We ran DFT (r2SCAN) on neutral Hg on the Zn site (HgZn) (site 1 of 3) in CdHg₃Zn₃Te₇ [R3m] (42-atom supercell) and found that its calculated widest gap near the Fermi level is 0.290 eV and its calculated gap between filled and empty levels is 0.290 eV.